α-cristobalite SiO2(101) with 4.9 single silanols per nm², those unreacted O-H bonds that were held in place (3 per cell) around the step O-HfCl3* + MeNH2 → O-HfCl2(NHMe)* + HCl (earlier: HfCl4 binds at O-H and loses Cl as HCl), 1.6 nm² cell by finite-field PBEsol (remark: not checked against measurements; another conformer than in r2SCAN+rVV10; the product may have lower forms; each bond is taken as a local mode) => summed infrared intensity of their stretches (after the step, field normal to the surface) 30 km/mol
otherwise H-terminated Si(110), those unreacted Si-H bonds that were held in place (7 per cell) around the step PH3(g) → PH2* + H* (at two bonded surface atoms (bare Ge and bare Ge)), 1.3 nm² cell by finite-field PBEsol (remark: not checked against measurements; the product may have lower forms; each bond is taken as a local mode) => summed infrared intensity of their stretches (after the step, field normal to the surface) 41 km/mol